First-principles data

Al2 N4 Zn1 Zr1 [Pm], under 9 GPa by GLLB-SC (remark: doubtful) → hole effective mass (harmonic mean over directions) 2.271 mₑ
Au1 Li1 Zn2 [Fm-3m] by revTPSS → density of states within about 0.2 eV of the Fermi energy 0.243 states/eV per atom, mean Fermi velocity ⟨v_F⟩ 12.99 10⁵ m/s